Crystal	Symmetry	Functional	Volume [A^3/atom]
orthorhombic KH2Cl3	Pmmn	r2SCAN+rVV10	23
monoclinic Pd3Bi2S2	C2/m	r2SCAN+rVV10	21
hexagonal BaMg3Cd2	P6/mmm	DFT (r2SCAN)	28
rhombohedral RbNb(PO4)2	R-3	DFT (r2SCAN)	16
rhombohedral LuZn2SbO6	R3	DFT (r2SCAN)	12
SbBO3	P21	rev-vdW-DF2	14
tetragonal PtAu2Al6	I4/mmm	DFT (r2SCAN)	18
tetragonal SrPdPtH3	I4mm	DFT-PBEsol	12
cubic ScCuZnGa	F-43m	DFT (r2SCAN)	15
hexagonal KTl3	P63/mmc	DFT (r2SCAN)	34
rhombohedral Sr3Sb2O3Te3	R3m	r2SCAN+rVV10	26
orthorhombic LiMg2In2	Immm	DFT (r2SCAN)	22
rhombohedral zirconium pyrovanadate	R-3	DFT (r2SCAN)	19
TiTaB	Fmmm	DFT (r2SCAN)	13
tetragonal Mg3ZrHg5	I4mm	r2SCAN+rVV10	21
orthorhombic LiLaGeSe4	Ama2	r2SCAN+rVV10	25